Simulation summary

Formula, Space group, System, Functional, Remark, Result
Sn₄Bi₂P(10-11) surface, No. 166, d_slab = 7.4 Å, vdW-DF-cx, doubtful, DOS near EF (about ±0.2 eV) 0.443 states/eV per atom
MnFe₃Co₂, No. 65, -, DFT-PBEsol, -, DOS near EF (about ±0.2 eV) 0.784 states/eV per atom; spin polarization around the Fermi energy 48.30 %; G_VRH 108.2 GPa; VRH Young's modulus 279.5 GPa; largest local magnetic moment (spin contribution) 2.664 μB; Poisson's ratio (Hill) 0.292
Sc₃Ru₂Ga, No. 123, -, DFT-r2SCAN, -, DOS near EF (about ±0.2 eV) 0.469 states/eV per atom
ZrRh₃Zn₂(10-10) surface, No. 164, d_slab = 11.3 Å, r2SCAN+SOC, -, DOS near EF (about ±0.2 eV) 0.418 states/eV per atom
Zr₂MoGe₂(100) surface, No. 127, d_slab = 10.2 Å, DFT (LDA), -, DOS near EF (about ±0.2 eV) 0.857 states/eV per atom
TaV₂Ge₆, No. 21, -, DFT-HSE06, -, DOS near EF (about ±0.2 eV) 0.383 states/eV per atom
Sr₂N₂Cl(010) surface, No. 15, d_slab = 4.1 Å, DFT-PBEsol, -, DOS near EF (about ±0.2 eV) 0.512 states/eV per atom
Zr₂TaMoC₄, No. 160, -, HISS, -, DOS near EF (about ±0.2 eV) 0.230 states/eV per atom
ScAg4, I4/m, "(110) surface, 9.2 Å film", AM05, -, DOS near EF (about ±0.2 eV) 0.578 states/eV per atom
Sr₂CuO₂ClI(100) surface, No. 107, d_slab = 4.0 Å, BEEF-vdW, -, DOS near EF (about ±0.2 eV) 0.209 states/eV per atom
Au₆Cu₅In, -, "thin (001)-oriented layer, approximately 13 Å thick, {110} in cubic notation, with platinum replacing the outermost gold", N12, -, DOS near EF (about ±0.2 eV) 0.326 states/eV per atom
Cu4Zn3Al2, P-3m1, "(10-10) surface, 10.8 Å film", DFT-PBEsol, -, DOS near EF (about ±0.2 eV) 0.319 states/eV per atom
Cr₃CN, No. 63, -, HISS, -, DOS near EF (about ±0.2 eV) 0.507 states/eV per atom
W₂MoCrN₄(11-20) surface, No. 187, d_slab = 7.0 Å, DFT-r2SCAN, -, DOS near EF (about ±0.2 eV) 0.506 states/eV per atom
WCr, Imma, "(001) surface, 4.3 Å film", r2SCAN+rVV10, -, DOS near EF (about ±0.2 eV) 1.129 states/eV per atom
NbMoS3Se, Pm, "sheet, 2 layers", rVV10, -, DOS near EF (about ±0.2 eV) 0.628 states/eV per atom
Zr₄NiCu, No. 97, -, MGGAC, -, DOS near EF (about ±0.2 eV) 0.982 states/eV per atom
TaNb2, Cmmm, "(010) surface, 13.9 Å film", r2SCAN+SOC, -, DOS near EF (about ±0.2 eV) 1.345 states/eV per atom
BaNiSn₂(11-20) surface, No. 166, d_slab = 8.7 Å, rMS-RPBEl, doubtful, DOS near EF (about ±0.2 eV) 0.638 states/eV per atom
Cr₂B (dichromium boride), No. 140, "(100) slab, d_slab = 5.1 Å", DFT-r2SCAN, doubtful, DOS near EF (about ±0.2 eV) 0.529 states/eV per atom; spin polarization around the Fermi energy 33.31 %; largest local magnetic moment (spin contribution) 3.255 μB
Y₂CuSe(100) surface, No. 63, d_slab = 7.7 Å, r2SCAN+D3(BJ), -, DOS near EF (about ±0.2 eV) 0.844 states/eV per atom
TaMo6, I4/mmm, "(100) surface, 7.9 Å film", HISS, -, DOS near EF (about ±0.2 eV) 0.735 states/eV per atom
MgYPdAu(110) surface, No. 216, d_slab = 9.6 Å, DFT-r2SCAN, -, DOS near EF (about ±0.2 eV) 0.603 states/eV per atom
NiCuSb₂(10-10) surface, No. 164, d_slab = 7.0 Å, DFT (LDA), -, DOS near EF (about ±0.2 eV) 0.599 states/eV per atom
Li₂UN₂, No. 164, -, PBEsol+D4, -, DOS near EF (about ±0.2 eV) 0.756 states/eV per atom; spin polarization around the Fermi energy 41.15 %; largest local magnetic moment (spin contribution) 1.205 μB
SrRhSn(100) surface, No. 129, d_slab = 11.2 Å, DFT-HSE06, -, DOS near EF (about ±0.2 eV) 0.375 states/eV per atom
Zr₂O, -, "thin (010)-oriented layer, slab thickness of about 8 Å", PBEsol+U, -, DOS near EF (about ±0.2 eV) 1.210 states/eV per atom
CdSn₄Te₅, No. 79, -, TASK, -, DOS near EF (about ±0.2 eV) 0.078 states/eV per atom
VWFe2, -, "(110) film, about 8 Å thick, with Ni for the outermost Fe", DFT-r2SCAN, -, DOS near EF (about ±0.2 eV) 0.713 states/eV per atom
Cd₅S₄Se(11-20) surface, No. 166, d_slab = 5.8 Å, DFT-PBEsol, -, DOS near EF (about ±0.2 eV) 0.322 states/eV per atom
TiRuPtAl, No. 99, -, r2SCAN+D3(BJ), -, DOS near EF (about ±0.2 eV) 0.459 states/eV per atom; Fermi velocity averaged over the Fermi surface 3.621 10⁵ m/s
LaCo₂Zn₅, No. 71, -, r2SCAN+rVV10, -, DOS near EF (about ±0.2 eV) 0.531 states/eV per atom